Calculated properties

Mg3Ga12As14 (P3m1), interstitial H by r2SCAN meta-GGA → binding energy of one added H atom -0.78 eV, volume that one added H atom takes up -2.9 Å³, change of the cell's net moment with one H atom added 0.00 μB
Y₆Mg₂₃ (Fm3̄m, No. 225), interstitial hydrogen atom by BEEF-vdW (remark: in a cell of 29 atoms) → binding energy of one added H atom 0.64 eV, volume that one added H atom takes up 1.0 Å³
FeNi9Ga2 (P-3m1), interstitial H by r2SCAN meta-GGA → binding energy of one added H atom 0.18 eV, volume that one added H atom takes up 1.8 Å³, change of the cell's net moment with one H atom added -0.63 μB, net moment lost on adding one H atom 0.63 μB
Ni₂GaAl (Fm3̄m, No. 225), interstitial hydrogen atom by r2SCAN meta-GGA (remark: in a cell of 16 atoms) → binding energy of one added H atom -0.90 eV, volume that one added H atom takes up 3.9 Å³
MgTa2N3 (P63/mcm), interstitial H by r2SCAN meta-GGA → binding energy of one added H atom -1.30 eV, volume that one added H atom takes up 2.9 Å³, change of the cell's net moment with one H atom added 0.00 μB
PtAlSi (P4₂/mmc, No. 131), interstitial hydrogen atom by r2SCAN meta-GGA → binding energy of one added H atom -0.85 eV, volume that one added H atom takes up 3.5 Å³, change of the cell's net moment with one H atom added 0.00 μB
YMg₅Si (P4/nmm, No. 129), interstitial hydrogen atom by r2SCAN meta-GGA → binding energy of one added H atom 0.46 eV, volume that one added H atom takes up -0.4 Å³, change of the cell's net moment with one H atom added 0.00 μB
Sc₄Zr₂Ti₃Al₁₉ (P4/mmm, No. 123), interstitial hydrogen atom by r2SCAN meta-GGA → binding energy of one added H atom 1.06 eV, volume that one added H atom takes up -0.1 Å³, change of the cell's net moment with one H atom added 0.32 μB